ordered Cd0.5Mg0.5Se (Pmmn) / HSE / reflectance (589 nm) 25.21 % / real refractive index (589 nm) 2.989 / real refractive index (193 nm) 2.356 / optical constant k at λ = 193 nm 1.518
Co4Rh5Zn (P4/mmm) / GGA-PBEsol / reflectance (589 nm) 74.01 % / real refractive index (589 nm) 2.623 / optical constant k at λ = 589 nm 5.220 / real refractive index (193 nm) 1.082 / optical constant k at λ = 193 nm 1.919
LiMnSbO (Pmma) / GGA-PBEsol / reflectance (589 nm) 44.87 % / real refractive index (589 nm) 3.144 / optical constant k at λ = 589 nm 2.375 / real refractive index (193 nm) 1.493 / optical constant k at λ = 193 nm 1.532
YPd5Se (P4/mmm), +3% uniaxial strain along [001], other dimensions held / v2-sregTM / reflectance (589 nm) 52.42 % / real refractive index (589 nm) 3.069 / optical constant k at λ = 589 nm 3.040 / real refractive index (193 nm) 1.392 / optical constant k at λ = 193 nm 1.723
FeNi9Zn2 (P4/mmm) / GGA-PBEsol / reflectance (589 nm) 69.66 % / real refractive index (589 nm) 2.224 / optical constant k at λ = 589 nm 4.351 / real refractive index (193 nm) 1.148 / optical constant k at λ = 193 nm 1.876
CdPbHg6Se8 (Pm) / GGA-PBEsol / reflectance (589 nm) 30.51 % / real refractive index (589 nm) 3.200 / optical constant k at λ = 589 nm 0.884 / real refractive index (193 nm) 1.814 / optical constant k at λ = 193 nm 1.930
V5Ru4Co (P4/mmm) / BEEF-vdW (remark: doubtful) / reflectance (589 nm) 65.66 % / real refractive index (589 nm) 4.911 / optical constant k at λ = 589 nm 4.718 / real refractive index (193 nm) 0.815 / optical constant k at λ = 193 nm 2.549
KAu2PO4 (I-42m) / GGA-PBEsol / reflectance (589 nm) 16.99 % / real refractive index (589 nm) 2.302 / optical constant k at λ = 589 nm 0.435 / real refractive index (193 nm) 1.950 / optical constant k at λ = 193 nm 0.824
CrIrTe (Cmcm), at 4 GPa / r²SCAN+D3(BJ) / reflectance (589 nm) 56.19 % / real refractive index (589 nm) 5.016 / optical constant k at λ = 589 nm 3.099 / real refractive index (193 nm) 1.505 / optical constant k at λ = 193 nm 1.972
BaRhIrSn2 (P4/nmm) / MS-B86bl / reflectance (589 nm) 56.17 % / real refractive index (589 nm) 2.367 / optical constant k at λ = 589 nm 3.204 / real refractive index (193 nm) 1.863 / optical constant k at λ = 193 nm 1.707
IrRh6In (P4/mmm), +3% uniaxial strain along [001] / OFR2 / reflectance (589 nm) 76.14 % / real refractive index (589 nm) 2.445 / optical constant k at λ = 589 nm 5.396 / real refractive index (193 nm) 0.944 / optical constant k at λ = 193 nm 1.787
Pb3Zn3S2Te4 (P4mm) / vdW-DF2 / reflectance (589 nm) 48.82 % / real refractive index (589 nm) 4.428 / optical constant k at λ = 589 nm 2.268 / real refractive index (193 nm) 1.069 / optical constant k at λ = 193 nm 1.715